| Compound | Symmetry | Case | Method | Remark | Result |
|---|---|---|---|---|---|
| KLiF2 | I-42d | - | HSE06 | - | volume 14.3 Å3/atom |
| Y2MnCo2 | #71 | - | r²SCAN | - | enthalpy of formation -0.08 eV per atom |
| Cs2PdSe4 | #12 | - | r²SCAN+rVV10 | - | enthalpy of formation -0.82 eV per atom |
| ordered GaSe0.25S0.75 | #156 | - | r²SCAN+rVV10 | - | density 4.22 g/cm^3; signed distance to the hull of all other phases (positive above) 9 meV/atom; cohesive energy 3.75 eV per atom |
| Zr2FeCo3Si4 | #115 | - | r²SCAN | - | enthalpy of formation -0.69 eV per atom |
| Cs2NaLaP2 | #72 | start: r²SCAN | GW (G0W0 from r²SCAN) | - | calculated Eg 2.28 eV |
| Y2CH2 | #164 | - | r²SCAN | - | enthalpy of formation -0.68 eV per atom |
| MnTiF7 | #15 | - | r²SCAN+U | the magnetic order is undecided | maximum local magnetic moment 3.30 Bohr magnetons; net magnetization 0.00 T; energy of the lowest non-ferromagnetic order relative to the ferromagnetic state -0.4 meV per magnetic atom |